| formula | case | method | remark | absolute IR intensity A per cell (E-field perpendicular to the surface) [km/mol] |
|---|---|---|---|---|
| α-cristobalite SiO2(101) with 4.9 single silanols per nm² | band of the O-H stretch of hydrogen-bonded OH bonded to Si (one mode per cell) at the reacting site after the step O-HfCl(OH)2* + H2O → O-Hf(OH)3* + HCl (earlier: HfCl4 binds at O-H and loses Cl as HCl, then H2O replaces the grafted group's Cl with OH, releasing HCl (twice)), 1.6 nm² cell | r2SCAN+rVV10 | not checked against measurements; the product may have lower forms | 190 |
| uncovered (111) face of iridium | band of the antisymmetric C-H stretch of CH3 bonded to Ir (2 modes per cell) at the reacting site after the step Pt(MeCp)Me3 → Pt(MeCp)Me2* + Me*, cell area 1.0 nm² | r2SCAN+rVV10 | not checked against measurements; other bonds also changed, which the equation doesn't show; the product may have lower forms | 0.0 |
| Si(100)-(2×1) surface made up of H–Si–Si–OH dimers with all OH groups on one side of the row | band of the umbrella of CH3 bonded to C (mixed with the wag of CH2 bonded to C and N; 3 modes per cell) at the reacting site after the step O-H* + Hf(NEtMe)4 → O-Hf(NEtMe)3* + HNEtMe, cell area 1.2 nm² | rev-vdW-DF2 | not checked against measurements; the product may have lower forms | 5.6 |
| AlN(10-10) fully covered with Al–NH2 and N–H groups (one adsorbate per top-layer Al or N) | band of the Al-N stretch of NH bonded to Al and Hf (mixed with the bend of NH bonded to Al and Hf; twist of NH2 bonded to Al and Hf; one mode per cell) at the reacting site before the step N-H* + N-Hf(NH2)3* → (N)2Hf(NH2)2* + NH3 (earlier: HfCl4 binds at N-H and loses Cl as HCl, then NH3 replaces the grafted group's Cl with NH2, releasing HCl (three times)), cell area 0.9 nm² | r2SCAN+rVV10 | not checked against measurements | 43 |